rev-vdW-DF2//r2SCAN+rVV10 predicts that N adsorbed on clean NiAl(110), coverage 4.3 nm⁻² (A = 0.92 nm² per surface cell) (remark: a rebuilt layer, which a real surface needn't reach; r2SCAN+rVV10 missed its lab check on level shifts) has a work function change relative to the unmodified surface of -0.33 eV.